Computed values

compound & case & theory & remark & initial-state O 1s binding-energy shift (relative to its element's mean in the defect-free film) [eV] & initial-state O 1s binding-energy shift (relative to the same atom without the defect) [eV] \\
\hline
a-InGaZnO4 (cooling rate 3 K/ps) & O atom (bonded to 1 Ga and 2 Zn; 3.44 Å from the defect) at an O vacancy holding two H (charge +2; as one H on metal and a hydroxyl; the missing O was bonded to 2 In and 1 Ga; nearest metals Ga at 1.9 Å, In at 2.0 Å, In at 2.3 Å, Ga at 3.3 Å and Zn at 3.6 Å) & r2SCAN meta-GGA & not checked against measurements; a learned potential made the glass; without the cell's charged background, about 0.2 eV higher per unit of positive charge; with the core hole its sign may differ & -0.31 & -0.05 \\